First-principles data

Calculations on a single Cl-for-O substitution in an amorphous InGaZnO4 model obtained by cooling at 270 K ps⁻¹ (at an O site originally bonded to Zn at 1.87 Å, Zn at 1.98 Å, In at 2.08 Å, In at 2.22 Å, Fermi level at the conduction band minimum, against ½Cl2 and ½O2) with HSE06 hybrid DFT (remark: a learned potential made the glass; not checked against measurements; one site in one model; includes a lasting rearrangement of the glass) yield a formation energy at charge +1 of 1.66 eV and a formation energy at charge -1 of 2.24 eV.
Calculations on ring-C6 adsorbed on Ru(0001) (ring-C6: a ring of bare carbon atoms) with RPBE//rev-vdW-DF2 (remark: the same calculation in rev-vdW-DF2 missed its lab check) yield a formation energy with CH4(g) and H2(g) as reference states of 11.55 eV.
Calculations on interstitial H atom in the vicinity of the a-Al2O3/a-InGa3Zn2O8 interface (0.6 Å into the amorphous InGa3Zn2O8 from interface 1, bonded to 1 O at charge +1, bonded to 1 Ga + 1 Zn at charge -1, Fermi level at the VBM of amorphous InGa3Zn2O8, against H2 molecules) with HSE06 hybrid DFT (remark: one site in one model; not checked against measurements) yield a formation energy of the defect with charge q = +1 of -3.79 eV.
With optB88-vdW//rev-vdW-DF2, we obtain for SiHCH3 adsorbed on Cu(111) (remark: the same calculation in rev-vdW-DF2 missed its lab check) an E_form (ref. CH4(g), SiH4(g), H2(g)) of 0.01 eV.
With optB88-vdW//rev-vdW-DF2, we obtain for a HCO surface species on tetragonal MoSi2(110) with Mo and Si in the outermost layer (remark: the same calculation in rev-vdW-DF2 missed its lab check) an E_form (ref. CH4(g), H2O(g), H2(g)) of 0.61 eV.
Calculations on CCC_ads on iridium (111) with optB88-vdW//rev-vdW-DF2 (remark: the same calculation in rev-vdW-DF2 missed its lab check) yield a formation energy with CH4(g) and H2(g) as reference states of 5.68 eV.
Calculations on CCHCCHCO_ads on rhodium (111) with optB88-vdW//rev-vdW-DF2 (remark: the same calculation in rev-vdW-DF2 missed its lab check) yield an E_form (ref. CH4(g), H2O(g), H2(g)) of 5.72 eV.
With HSE06 hybrid DFT, we obtain for interstitial H in amorphous In-Ga-Zn oxide (In:Ga:Zn = 2:3:1) (mean over 5 sites with 3 In around the hydroxyl's O, Fermi level at the conduction band minimum, against ½H2) (remark: a learned potential made the glass; not checked against measurements) a formation energy at charge +1 of -0.54 eV.
Calculations on SiHCH2CHCH2/δ-Ni2Si(100) (Ni-terminated, axes b < a < c) with optB88-vdW//rev-vdW-DF2 (remark: the same calculation in rev-vdW-DF2 missed its lab check) yield an E_form (ref. CH4(g), SiH4(g), H2(g)) of 1.12 eV.
With rev-vdW-DF2, we obtain for Mo(C6H6) adsorbed on Mo(111) (remark: this method missed its lab check) a formation energy w.r.t. Mo(s) + CH4(g) + H2(g) of 4.17 eV.
Calculations on the CH2NC(CH3)NC adsorbate on the Co/Si-terminated CoSi(100) facet with rev-vdW-DF2 (remark: this method missed its lab check) yield an E_form (ref. CH4(g), NH3(g), H2(g)) of 4.99 eV.
With rev-vdW-DF2, we obtain for CCO adsorbed on Pt(111) (remark: this method missed its lab check) an E_form (ref. CH4(g), H2O(g), H2(g)) of 2.95 eV.
With r2SCAN meta-GGA, we obtain for F on O's site in amorphous In-Ga-Zn oxide (In:Ga:Zn = 1:3:2) (at an O site originally bonded to Ga at 1.84 Å, Zn at 1.89 Å, In at 2.16 Å, Fermi level at the conduction band minimum, against ½F2 and ½O2) (remark: a learned potential made the glass; not checked against measurements; one site in one model; may include the glass's own relaxation; the ion has left its site, so it's more like an interstitial near a neutral vacancy) a formation energy at charge -1 of 0.15 eV.
With r2SCAN+rVV10//rev-vdW-DF2, we obtain for atomic Pt adsorbate on the Si termination of PtSi(011) (b < a < c) (remark: the same calculation in rev-vdW-DF2 missed its lab check) a formation energy against Pt(s) of 0.51 eV.
With rev-vdW-DF2, we obtain for chain-C6 adsorbed on Si-terminated MnP-type RhSi(011) (axes b < a < c) (chain-C6: a chain of bare carbon atoms) (remark: this method missed its lab check) a formation energy with CH4(g) and H2(g) as reference states of 12.09 eV.
Calculations on CH2CHO_ads on tungsten (110) with r2SCAN+rVV10//rev-vdW-DF2 (remark: the same calculation in rev-vdW-DF2 missed its lab check) yield an E_form (ref. CH4(g), H2O(g), H2(g)) of 0.57 eV.